First-principles data

formula; symmetry; theory; ΔHf [eV atom⁻¹]
Li₅IrO₄; C2/m, #12; r2SCAN meta-GGA; -1.77